Calculated properties

* BaNiS2 (barium nickel sulfide) (P4/nmm, No. 129), uniaxial strain ∥ [110]: +2%, transverse dimensions constant: MS2 electronic density of states near the Fermi level (within about 0.2 eV) 0.341 states/eV per atom
* nickel monoselenide (Fm-3m, No. 225): rSCAN electronic density of states near the Fermi level (within about 0.2 eV) 0.649 states/eV per atom, ⟨v_F⟩ 7.549 10⁵ m/s
* Fe4CoNi3 intermetallic (I4/mmm, No. 139): PBEsol electronic density of states near the Fermi level (within about 0.2 eV) 0.878 states/eV per atom, largest on-site spin moment 2.483 μB
* cubic BaFeO3, ε_biax = +1% in the (001) plane: r2SCAN electronic density of states near the Fermi level (within about 0.2 eV) 0.139 states/eV per atom, electron spin polarization in an energy window around E_F 52.14 %, largest on-site spin moment 3.414 μB